## zinc-blende CdS (F-43m), (110) surface, 18.6 Å film
Stillinger-Weber (force field) results
surface energy γ: 0.92 J m-2

## Sb2Te3 (Immm), (100) surface, 4.3 Å film
DFT (LDA) results
remark: doubtful
density of states N(E) averaged over approximately E$_{F}$ ± 0.2 eV: 0.495 states/eV per atom